First-principles data

At the r²SCAN level, the (001) Hf7Li8N12 surface (C2/m) shows an ionization potential of 2.22 eV.

According to RPBE, Hf4N5 (I4/m) (remark: −2.16 eV on another face) has a RPBE adsorption energy of Cl of -1.77 eV.

At the HSEsol level, AcCa2I4P (P3m1) shows a calculated bandgap energy of 2.74 eV.

At the r²SCAN level, Co6GeSi (P-6m2) shows a formation energy per atom of -0.03 eV/atom.

According to r2SCANh, Cu16CdGa15Se16S15At (P1) has a net magnetic moment μ of 0.00 μB per atom.

According to r²SCAN, BaO4Tb2 (P2_1/m) (remark: 4f moments left out) has a net magnetic moment μ of 0.00 μB per atom.

At the r²SCAN level, the (112) surface of Sc2ZrTaOs3Ir (Pmm2) shows a surface energy σ of 2.58 J m-2.

At the r²SCAN level, BeLiO4V (I-4) shows an average volume per atom of 11.0 Å³ per atom.

At the r²SCAN level, Ge2NiPr (Cmcm) shows a modulus of elasticity in shear of 55 GPa and a tensile modulus of 141 GPa.

At the a learned potential, on a structure that the potential relaxed and DFT didn't level, Si2S3F2 (Pnma) shows a MLIP-relaxed volume (no DFT relaxation) of 21.16 Å³ per atom, a formation energy from a machine-learning potential on its own relaxed structure without DFT relaxation of -1.643 eV/atom and a machine-learned force field energy above the hull of competing phases (MLFF-optimised geometry, not optimised by DFT) of 88 meV per atom.

According to r²SCAN, the (0001) As2SnSr surface (R-3m) has an electron work function of 4.03 eV.

According to r²SCAN, CuS2Ti (R3m) (ISPIN = 1) has a ρ_calc of 4.45 g/cc, a cohesive energy of 4.73 eV/atom and a total DOS at the Fermi energy of 0.525 per eV per atom.

At the r²SCAN level, KAs3O6 (P21) shows an EST (electron) of 0.75 eV, a depth of the electron polaron state below the conduction band minimum of 2.62 eV and an EST (electron localised on a metal or metalloid) of 0.75 eV.

At the GW (G₀W₀@r2SCAN) level, B16Cu16GeS16Se15 (P1) (start: r²SCAN) shows a calculated bandgap energy of 0.77 eV.

At the r²SCAN level, Pr3Ru4Ge13 (Pm-3n) shows a ρ_calc of 7.75 g/cc, an E_hull (compound itself excluded from the hull) of 94 meV per atom and a total DOS at the Fermi energy of 0.41 per eV per atom.

At the r²SCAN level, Al3C3La (P6_3/mmc) shows a modulus of elasticity in shear of 124 GPa and a tensile modulus of 292 GPa.

According to r²SCAN, Co3PdPt2 (P6_3/mcm) has a net magnetic moment μ of 1.16 μB per atom.

At the r²SCAN level, Pt5Hg2AlSi7 (R3m) shows a ρ_calc of 10.33 g/cc, an E_hull (compound itself excluded from the hull) of 62 meV per atom, a cohesive energy of 4.85 eV/atom and a total DOS at the Fermi energy of 0.26 per eV per atom.

At the r²SCAN level, the (001) Ag3Au6Zn surface (P2_1/m) shows a surface energy σ of 1.02 J m-2.

According to r²SCAN, Hf2Re5WY (Cmcm) has a bulk modulus K of 245 GPa.

According to r2SCAN+rVV10, Ta7W (Pm-3) has a modulus of elasticity in shear of 55 GPa and a tensile modulus of 151 GPa.

At the r²SCAN level, N2ScTc (Pnma) shows a net magnetic moment μ of 0.00 μB per atom.

At the r²SCAN level, H2O8SrTe2 (C2/c) shows a bulk modulus K of 45 GPa.

At the r²SCAN level, C2Hf4Si (Cmcm) shows a ρ_calc of 11.79 g/cc, an E_hull (compound itself excluded from the hull) of 67 meV per atom, a cohesive energy of 7.42 eV/atom and a total DOS at the Fermi energy of 0.33 per eV per atom.